{"compound": "Ir3KO6", "space_group": "Cmcm", "method": "r2SCAN", "incompressibility [GPa]": 66}